Calculated properties

Within HSE06, GaLaSe₂ [No. 26] is found to have an a of 4.249 Å, a unit-cell parameter b of 5.853 Å, a unit-cell parameter c of 7.984 Å, a mass per unit volume of 6.132 g/cm3, an avg. NN distance rNN of 2.681 Å and a mean nearest-neighbour (NN) separation for selenium of 2.579 Å.
Within r2SCAN+SOC, VTiB₄ [No. 191] is found to have a calculated energy gap of 0.00 eV.
Within PBEsol, Li2H4O2BrI [Pmm2] (-0.5% uniaxial strain along [001]) is found to have an energy relative to the unstrained structure of 0.060 meV atom⁻¹ and a tension-positive uniaxial stress of -0.174 GPa.
Within HSE12s, HfSn₂SiO₈ [No. 12] is found to have a calculated energy gap of 4.67 eV.
Within OFR2, AuAgSr₂O₄ [No. 12] is found to have a V/N of 15.4 Å³/atom.
Within LDA, Ru2Ir [P-6m2] is found to have a near-Fermi-level density of states (DOS, window half-width ≈ 0.2 eV) of 0.818 states/eV per atom.
Al₄InP₄Sb [No. 160] was studied in PET-MAD-S 1.6+D3(BJ) (machine-learned potential), where its V/N equals 22.8 Å³/atom.
Within r2SCAN, Li2PbSnCl6 [R3] is found to have a frequency of the lowest Γ-point optical mode (negative values denote imaginary frequencies) of 51.17 cm^-1, an average high-frequency dielectric constant of 3.672, a mean long-wavelength refractive index of 1.916 and a signed birefringence (nε − nω) of -0.022.